Simulation summary

| Compound | Space group | Method | Bulk modulus [GPa] |
|---|---|---|---|
| Ti5Ir3 | P4/mmm | MACE-MPA-0 (machine-learned potential) | 214 |
| TiCuIn | P63/mmc | HSE | 113 |
| Mo3 Nb5 | No. 25 | GGA-PBEsol | 217 |
| RbNaAg4Au2S4 | C2/m | GGA-PBEsol | 16 |
| MnHgCl2 | C2/m | r²SCAN | 13 |
| Ir3 Mg1 V2 | No. 123 | GGA-PBEsol | 217 |
| Co2 Fe1 Ni5 | No. 10 | EAM (force field) | 171 |
| O8 W1 Zr3 | No. 1 | PET-MAD-S 1.6 (machine-learned potential) | 198 |